BaZn2AlGe (space group I4mm), (100) surface, 8.9 Å film / HSE06 (remark: doubtful: it includes the strain energy of another functional's geometry) / surface energy 0.81 J/m2
LaIr2GeP (space group P4/nmm), neutral P vacancy, 30-atom cell, from the pure elements / PET-OMat-S (machine-learned potential) / defect formation energy 2.94 eV
tetragonal Ca1 Cu2 Ge1 S4(100) surface (space group I-42m), 5.8 Å slab / r²SCAN+rVV10 / ionization energy 5.09 eV
monoclinic K1 Rb1 S4 Sb2(100) surface (space group C2), 15.2 Å slab / PBEsol / calculated energy band gap 1.52 eV
chalcopyrite AgGaSe2 (space group I-42d), Ag-site Cu (Cu(Ag)), 1 out of 10 / r2SCAN / lattice parameter along the a axis 5.962 Å / c-axis length 11.04 Å / mean dopant-site bond length (CN = 4) 2.450 Å / change in average atomic volume -1.327 %
TaPt3S4Se4 (space group P3m1), Br substituting for S (site 4 of 4), 1 in 12 / PET-OMAD-S (machine-learned potential) (remark: doubtful: it includes the strain energy of another functional's geometry) / substitutional energy -0.07 eV
monoclinic Hf4 S5 Se5 Zr1 (space group Cm), free-standing 2D crystal, 1-layer slab / HSE06+D3 (remark: doubtful) / EA 4.81 eV
Hf3 Se8 Te2 Ti2, free-standing 2D crystal / HSE12s / EA 5.02 eV